formula & symmetry & theory & unsigned quadrupole coupling constant (QCC) of Sc [MHz] & highest NQR transition frequency for Sc [MHz] \\
\hline
CaScNi$_{2}$Al$_{4}$ & Amm2 & r2SCAN meta-GGA & 20.5 & 4.15 \\